Computed values

## c-silicon, fluorine interstitial, tetrahedral T_d center with net charge -1
r2SCAN results
remark: may depend on the cell's size and k-points
mean distance from F to 4 Si neighbours (for the defect's F): 2.336 Å
net spin moment: 0 μB